HSE06 gives an O vacancy with added N near the interface of amorphous SiO2 on amorphous InGaZnO4 (0.7 Å into the amorphous InGaZnO4 from interface 2) (remark: one site in one model; a lower structure may be missing; includes a wider rearrangement of the stack; its depth differs with its charge; not checked against measurements) a binding energy (positive if bound) relative to a free N atom (Fermi level at the VBM of amorphous InGaZnO4) of 2.38 eV. HISS gives an O vacancy with added N near the interface of orthorhombic Hf0.5Zr0.5O2(100) on amorphous SiO2 (located 0.3 Å inside the orthorhombic Hf₀.₅Zr₀.₅O₂ layer from interface 1) (remark: one site in one model; the passivant doesn't stay bonded at the defect; includes a wider rearrangement of the stack; not checked against measurements) a binding energy (positive if bound) relative to a free N atom (Fermi level at the VBM of orthorhombic Hf0.5Zr0.5O2) of 6.46 eV.